DFT results

InMnP [P4/nmm], on the lattice of MgMnP
functional: DFT (r2SCAN)
density of states N(E) averaged over approximately E$_F$ ± 0.2 eV: 0.571 states/eV per atom
near-E$_F$ spin polarization: -18.09 %
maximum local spin moment: 1.357 μB

CoFeRhSi [F$\bar{4}$3m, cubic]
functional: rev-vdW-DF2
density of states N(E) averaged over approximately E$_F$ ± 0.2 eV: 1.480 states/eV per atom
Fermi-surface average of v$_F$: 1.926 10⁵ m/s
near-E$_F$ spin polarization: -71.80 %
maximum local spin moment: 2.785 μB

HfInSe$_2$ [R$\bar{3}$m, rhombohedral]
functional: r2SCAN+SOC
density of states N(E) averaged over approximately E$_F$ ± 0.2 eV: 0.421 states/eV per atom
Fermi-surface average of v$_F$: 5.752 10⁵ m/s

HfSe$_2$Te$_2$Ti [P$\bar{3}$m1, trigonal]
functional: DFT (LDA)
density of states N(E) averaged over approximately E$_F$ ± 0.2 eV: 0.448 states/eV per atom

AlRh [P4mm, tetragonal]
functional: AM05
density of states N(E) averaged over approximately E$_F$ ± 0.2 eV: 0.535 states/eV per atom

Ga$_2$HfN$_2$Ta$_3$ [P3m1, trigonal]
functional: optPBE-vdW
density of states N(E) averaged over approximately E$_F$ ± 0.2 eV: 0.387 states/eV per atom

Si4Ge3Sn [Cm]
functional: SCAN+rVV10
density of states N(E) averaged over approximately E$_F$ ± 0.2 eV: 0.022 states/eV per atom

AsPPbZn [R3m, rhombohedral]
functional: AM05
density of states N(E) averaged over approximately E$_F$ ± 0.2 eV: 0.092 states/eV per atom